{"compound": "monoclinic In₃BNAs₃", "space_group": "Cm", "method": "r2SCAN", "density of states N(E) averaged over approximately E_F ± 0.2 eV [states/eV per atom]": 0.121}